DFT results

compound  symmetry  case  method  remark  result
AuNb3  P4/mmm, #123  (110) slab, thickness t = 7.1 Å  r²SCAN  -  WF 4.41 eV
4H hexagonal metallic silver  -  Zn on a lattice site (site 2 of 2), 1 of 36 replaced  r2SCAN+SOC  -  electronic density of states near the Fermi level (within about 0.4 eV) 0.242 states/eV per atom
CrGa4  Im-3m, #229  neutral Cr-site vacancy, 25-atom supercell, Ga-rich conditions  r²SCAN  -  energy of formation 2.77 eV
Pt2Te  P6_3/mmc, #194  -  vdW-DF3-opt1  -  electronic density of states near the Fermi level (within about 0.4 eV) 0.474 states/eV per atom
Cd3Se2Te4Zn3  P3m1, #156  Zn-site In (site 2 of 3), 1 of 9 replaced  GGA-PBEsol  doubtful: the k-mesh, or the interpolation on it, may be too coarse  substitution energy 0.82 eV
InIr4Se8  F-43m, #216  (001) slab, thickness t = 5.3 Å  r²SCAN  -  electronic density of states near the Fermi level (within about 0.2 eV) 0.602 states/eV per atom
Ge3SSe4Sn2  Cm, #8  Sn-site Tl (next to 6 Se), 1 of 6 replaced  r²SCAN  -  calculated energy of the lowest unoccupied state relative to the highest occupied state 0.000 eV
ZrTe  -  neutral Zr-on-Te antisite in a sheet, 36-atom cell  r2SCAN+D3(BJ)-ATM  -  calculated energy of the lowest unoccupied state relative to the highest occupied state 0.000 eV
Ba2Ga6PdPt  R-3m, #166  (11-20) slab, thickness t = 6.5 Å  r²SCAN  -  electronic density of states near the Fermi level (within about 0.2 eV) 0.527 states/eV per atom
Ga2HfPd4Sc  P-6m2, #187  -  HSE  -  electronic density of states near the Fermi level (within about 0.4 eV) 0.448 states/eV per atom
Cd2HgZn2S5  Cm  -  GGA-PBEsol  -  average volume per atom 22.4 Å³/atom
Au2Nb2Rh  Immm, #71  (001) slab, thickness t = 14.3 Å  HSE  doubtful: it includes the strain energy of another functional's geometry  surface formation energy 1.69 J/m²